DFT results

crystal	symmetry	system	theory	result
PbS	-	(001)-oriented slab, about 15 Å thick, with Sn for the outermost Pb	HSE06	calculated band gap 0.95 eV
YTiGe	P4/nmm	(100) surface, 6.0 Å film	r2SCAN	electron work function 3.71 eV